Calculated properties

We ran transition-state theory on ωB97M-V//r2SCAN+rVV10 on the reaction [C6H5O]* + Hf(NMe2)4 → NMe2* + [C6H5O]Hf(NMe2)3 (Hf(NMe2)4 = tetrakis(dimethylamido)hafnium) at a full inhibitor layer of phenol (bound by phenol → C6H5O* + H*; 1.7 per nm²), less one molecule per cell, on a-Si3N4 with 4.3 NH2/nm² and 4.3 NH/nm² (1.16 nm² supercell, gas pressure 10 Pa) (remark: not checked against measurements; from a constrained structure, not a true saddle; its edge-sharing tetrahedra may be unusually reactive; one patch of a glass that a learned potential made; the slab has a lower form; with estimated vibrations) and found that its log10[k(250 °C)/s⁻¹] for the adsorbed precursor state reacting is 1.3.
We ran transition-state theory on optB88-vdW//r2SCAN+rVV10 on the reaction Mo(cht)(CO)3 → C10H7MoO3* + H* (by C-H scission, on the surface's metal atoms; Mo(cht)(CO)3 = tricarbonyl(cycloheptatriene)molybdenum) at a full inhibitor layer of trimethoxy(propyl)silane (bound by Si(nPr)(OMe)3 → SiC5H13O2* + CH3O*; 1.7 per nm²), less one molecule per cell, on bare TiN(100) slab (1.78 nm² supercell, gas pressure 10 Pa) (remark: not checked against measurements; from a constrained structure, not a true saddle; with estimated vibrations) and found that its log10[k(250 °C)/s⁻¹] for the adsorbed precursor state reacting is -3.5.
When the reaction HfCl4 → HfCl3* + Cl* at a full inhibitor layer of butylphosphonic acid (bound by BuPO3H2 → PC4H10O3* + H*; 2.8 per nm²) on wurtzite CoO(0001) with 5.7 bridging OH per nm² (a model of cobalt's native oxide) (1.40 nm² cell, gas at 10 Pa) is calculated with transition-state theory on rev-vdW-DF2//r2SCAN+rVV10 (remark: not checked against measurements; a higher saddle may lie on the way; from a constrained structure, not a true saddle; this method nearly closes the oxide's gap; with estimated vibrations), the log10[k(250 °C)/s⁻¹] for the adsorbed precursor state reacting is 7.8.
When the reaction Ru(tmm)(CO)3 → C7H5O3Ru* + H* (by C-H scission, on the surface's metal atoms; Ru(tmm)(CO)3 = tricarbonyl(trimethylenemethane)ruthenium) on Cu(100) with a c(2×2) Cl overlayer at half-monolayer coverage in fourfold hollows (1.01 nm² supercell, gas pressure 10 Pa) is calculated with transition-state theory on rev-vdW-DF2//r2SCAN+rVV10 (remark: this method missed its lab check on sticking probabilities; a higher saddle may lie on the way; with estimated vibrations), the log10[k(250 °C)/s⁻¹] for the adsorbed precursor state reacting is -11.9.